Calculated properties

1. Al3Co (space group Pm-3m), (111) surface, 4.3 Å film: DFT (LDA) calculated band gap 0.00 eV